First-principles data

a-La2Si2O7, one H2O molecule, at one cell's bottleneck, in a ring of 2 La, 4 Si and 6 O atoms, centred 1.7 Å from the nearest atom of the undisturbed glass, closest contact H to O 1.52 Å by PBE0-D3(BJ) on r2SCAN+rVV10 geometries (remark: not checked against measurements; a learned potential made the glass; for the intact gas, which may also react with the glass; a lower path may be missing) → barrier to permeation (highest point of the easiest path through the glass, relative to the free gas) 0.93 eV
a-Ta2O5, one Kr atom, at one cell's bottleneck, in a ring of 6 Ta and 6 O atoms, centred 1.97 Å from the nearest atom of the undisturbed glass, closest contact Kr to O 2.75 Å by r2SCAN on r2SCAN+rVV10 geometries (remark: not checked against measurements; a learned potential made the glass; bonds of the glass change) → barrier to permeation (highest point of the easiest path through the glass, relative to the free gas) 2.49 eV, barrier to diffusion (highest point of the easiest path through the glass, relative to the lowest site) 2.05 eV
a-Zr2Al2O7, one H2 molecule, bottleneck geometry for a single cell: centre to nearest atom of the empty glass 1.78 Å, shortest guest–glass separation H···O 1.82 Å by r2SCAN+rVV10 (remark: not checked against measurements; a learned potential made the glass; for the intact gas, which may also react with the glass; the gas only turns or shifts at the saddle) → barrier to permeation (highest point of the easiest path through the glass, relative to the free gas) 2.26 eV, barrier to diffusion (highest point of the easiest path through the glass, relative to the lowest site) 2.24 eV, zero-point correction to the barrier to permeation 0.25 eV
a-MgAl2O4, one H2 molecule, at one cell's bottleneck, in a ring of 4 Al, 1 Mg and 5 O atoms, centred 1.55 Å from the nearest atom of the undisturbed glass, closest contact H to O 1.89 Å by PBE0-D3(BJ) on r2SCAN+rVV10 geometries (remark: not checked against measurements; a learned potential made the glass) → barrier to permeation (highest point of the easiest path through the glass, relative to the free gas) 1.73 eV, barrier to diffusion (highest point of the easiest path through the glass, relative to the lowest site) 1.81 eV
a-ZrSiO4, one Ar atom, at one cell's bottleneck, in a ring of 1 Zr, 6 Si and 7 O atoms, centred 1.68 Å from the nearest atom of the undisturbed glass, closest contact Ar to O 2.60 Å by r2SCAN+rVV10 (remark: not checked against measurements; a learned potential made the glass) → barrier to permeation (highest point of the easiest path through the glass, relative to the free gas) 2.14 eV, barrier to diffusion (highest point of the easiest path through the glass, relative to the lowest site) 2.25 eV, zero-point correction to the barrier to permeation 0.03 eV
a-InGaZnO4, one Ar atom, at one cell's bottleneck, in a ring of 3 Ga, 1 In, 1 Zn and 5 O atoms, centred 1.09 Å from the nearest atom of the undisturbed glass, closest contact Ar to O 2.53 Å by rev-vdW-DF2 on r2SCAN+rVV10 geometries (remark: not checked against measurements; a learned potential made the glass; bonds of the glass change; a lower path may be missing; the top is approximate, as no saddle converged) → barrier to permeation (highest point of the easiest path through the glass, relative to the free gas) 4.08 eV, barrier to diffusion (highest point of the easiest path through the glass, relative to the lowest site) 2.59 eV
amorphous Ga2O3, one triplet O2 molecule, at one cell's bottleneck, centred 1.44 Å from the nearest atom of the undisturbed glass, closest contact O to Ga 2.16 Å by PBE0-D3(BJ) on r2SCAN+rVV10 geometries (remark: not checked against measurements; a learned potential made the glass; bonds of the glass change; the search can miss sites where the gas takes an electron or reacts; the gas only turns or shifts at the saddle; the gas is partly an ion, which semilocal DFT favours; some of the gas's spin passes to the glass; the barrier is only a lower bound for its path; a lower path may be missing) → barrier to permeation (highest point of the easiest path through the glass, relative to the free gas) 3.98 eV, barrier to diffusion (highest point of the easiest path through the glass, relative to the lowest site) 3.80 eV
organosilicate glass (SiCOH) with CH3/Si = 1 (Si22C22O33H66 model), one NO molecule, bottleneck geometry for a single cell: centre to nearest atom of the empty glass 1.57 Å, shortest guest–glass separation N···H 2.27 Å by PBE0-D3(BJ) on r2SCAN+rVV10 geometries (remark: not checked against measurements; the glass is a bond-switching model; the search can miss sites where the gas takes an electron or reacts; what the saddle joins is unconfirmed; the top is approximate, as no saddle converged) → barrier to permeation (highest point of the easiest path through the glass, relative to the free gas) 0.41 eV, barrier to diffusion (highest point of the easiest path through the glass, relative to the lowest site) 0.58 eV
amorphous GeS2, one CO molecule, at one cell's bottleneck, centred 2.21 Å from the nearest atom of the undisturbed glass, closest contact C to S 2.79 Å by r2SCAN on r2SCAN+rVV10 geometries (remark: not checked against measurements; a learned potential made the glass) → barrier to permeation (highest point of the easiest path through the glass, relative to the free gas) 0.77 eV, barrier to diffusion (highest point of the easiest path through the glass, relative to the lowest site) 0.85 eV
amorphous Y2Si2O7, one Ar atom, at one cell's bottleneck, in a ring of 3 Y, 3 Si and 6 O atoms, centred 1.81 Å from the nearest atom of the undisturbed glass, closest contact Ar to O 2.54 Å by PBE0-D3(BJ) on r2SCAN+rVV10 geometries (remark: not checked against measurements; a learned potential made the glass; bonds of the glass change) → barrier to permeation (highest point of the easiest path through the glass, relative to the free gas) 4.09 eV, barrier to diffusion (highest point of the easiest path through the glass, relative to the lowest site) 3.73 eV
amorphous Si46N32C26H28 (SiCN:H, [H] = 21 at.%), one H2O molecule, at one cell's bottleneck, in a ring of 10 Si, 6 C and 4 N atoms, centred 1.71 Å from the nearest atom of the undisturbed glass, closest contact H to H 1.60 Å by r2SCAN+rVV10 (remark: not checked against measurements; the glass is a bond-switching model; for the intact gas, which may also react with the glass) → barrier to permeation (highest point of the easiest path through the glass, relative to the free gas) -0.04 eV, barrier to diffusion (highest point of the easiest path through the glass, relative to the lowest site) 1.21 eV, zero-point correction to the barrier to permeation 0.09 eV
a-Al2SiO5, one Kr atom, at one cell's bottleneck, in a ring of 4 Al, 2 Si and 6 O atoms, centred 1.93 Å from the nearest atom of the undisturbed glass, closest contact Kr to O 2.62 Å by PBE0-D3(BJ) on r2SCAN+rVV10 geometries (remark: not checked against measurements; a learned potential made the glass; bonds of the glass change; one of the path's saddles is unconfirmed, so the barrier may be too low) → barrier to permeation (highest point of the easiest path through the glass, relative to the free gas) 3.08 eV, barrier to diffusion (highest point of the easiest path through the glass, relative to the lowest site) 2.54 eV
a-HfAl2O5, one H2 molecule, at one cell's bottleneck, in a ring of 3 Al, 2 Hf and 5 O atoms, centred 1.59 Å from the nearest atom of the undisturbed glass, closest contact H to O 1.93 Å by PBE0-D3(BJ) on r2SCAN+rVV10 geometries (remark: not checked against measurements; a learned potential made the glass; bonds of the glass change; for the intact gas, which may also react with the glass) → barrier to permeation (highest point of the easiest path through the glass, relative to the free gas) 1.76 eV, barrier to diffusion (highest point of the easiest path through the glass, relative to the lowest site) 1.50 eV
a-GeSe2, one CO molecule, bottleneck geometry for a single cell: centre to nearest atom of the empty glass 2.15 Å, shortest guest–glass separation C···Se 3.03 Å by r2SCAN on r2SCAN+rVV10 geometries (remark: not checked against measurements; a learned potential made the glass) → barrier to permeation (highest point of the easiest path through the glass, relative to the free gas) 0.63 eV, barrier to diffusion (highest point of the easiest path through the glass, relative to the lowest site) 0.69 eV
amorphous TiSi2O6, one H2O molecule, at one cell's bottleneck, in a ring of 5 Ti, 7 Si and 12 O atoms, centred 1.82 Å from the nearest atom of the undisturbed glass, closest contact H to O 2.02 Å by r2SCAN on r2SCAN+rVV10 geometries (remark: not checked against measurements; a learned potential made the glass; one of the path's saddles is unconfirmed, so the barrier may be too low; a lower path may be missing) → barrier to permeation (highest point of the easiest path through the glass, relative to the free gas) 0.04 eV, barrier to diffusion (highest point of the easiest path through the glass, relative to the lowest site) 0.92 eV
hydrogenated amorphous silicon (a-Si:H) containing 10% hydrogen (H12Si108 supercell), one Ar atom, at one cell's bottleneck, in a ring of 11 Si atoms, centred 2.18 Å from the nearest atom of the undisturbed glass, closest contact Ar to Si 2.61 Å by PBE0-D3(BJ) on r2SCAN+rVV10 geometries (remark: not checked against measurements; a learned potential made the glass) → barrier to permeation (highest point of the easiest path through the glass, relative to the free gas) 5.10 eV, barrier to diffusion (highest point of the easiest path through the glass, relative to the lowest site) 5.05 eV
a-ZnSnO3, one Ne atom, at one cell's bottleneck, in a ring of 2 Sn, 4 Zn and 6 O atoms, centred 1.44 Å from the nearest atom of the undisturbed glass, closest contact Ne to O 2.18 Å by r2SCAN on r2SCAN+rVV10 geometries (remark: not checked against measurements; a learned potential made the glass; bonds of the glass change) → barrier to permeation (highest point of the easiest path through the glass, relative to the free gas) 2.72 eV
a-WO3, one H2 molecule by r2SCAN on r2SCAN+rVV10 geometries (remark: not checked against measurements; a learned potential made the glass; its cells are open ones, with large voids; in some cells a lower path may be missing, or the top is approximate, as no saddle converged) → barrier to permeation (highest point of the easiest path through the glass, relative to the free gas, median over 3 cells) -0.01 eV
amorphous Si40C44H60 (SiC:H, [H] = 42 at.%), one CO molecule, at one cell's bottleneck, in a ring of 9 Si and 9 C atoms, centred 1.61 Å from the nearest atom of the undisturbed glass, closest contact C to H 1.85 Å by r2SCAN on r2SCAN+rVV10 geometries (remark: not checked against measurements; the glass is a bond-switching model; for the intact gas, which may also react with the glass) → barrier to permeation (highest point of the easiest path through the glass, relative to the free gas) 2.00 eV, barrier to diffusion (highest point of the easiest path through the glass, relative to the lowest site) 2.10 eV
borosilicate glass with four B to 15 Si (modelled as Si30B8O72), one HF molecule by PBE0-D3(BJ) on r2SCAN+rVV10 geometries (remark: not checked against measurements; the glass is a bond-switching model; in some cells one of the path's saddles is unconfirmed, so the barrier may be too low) → barrier to permeation (highest point of the easiest path through the glass, relative to the free gas, median over 5 cells) 0.12 eV, barrier to diffusion (highest point of the easiest path through the glass, relative to the lowest site, median over 5 cells) 0.58 eV
normal-density amorphous SiO2 generated by bond switching, one HF molecule, at one cell's bottleneck, in a ring of 8 Si and 8 O atoms, centred 2.02 Å from the nearest atom of the undisturbed glass, closest contact H to O 1.50 Å by rev-vdW-DF2 on r2SCAN+rVV10 geometries (remark: not checked against measurements; the glass is a bond-switching model) → barrier to permeation (highest point of the easiest path through the glass, relative to the free gas) 0.35 eV, barrier to diffusion (highest point of the easiest path through the glass, relative to the lowest site) 0.82 eV
a-SnO2, one Ne atom by r2SCAN+rVV10 (remark: not checked against measurements; a learned potential made the glass) → barrier to permeation (highest point of the easiest path through the glass, relative to the free gas, median over 5 cells) 2.70 eV, barrier to permeation with zero-point energy (highest point of the easiest path through the glass, relative to the free gas, median over 5 cells) 2.76 eV, barrier to diffusion (highest point of the easiest path through the glass, relative to the lowest site, median over 5 cells) 2.23 eV, barrier to diffusion with zero-point energy (highest point of the easiest path through the glass, relative to the lowest site, median over 5 cells) 2.24 eV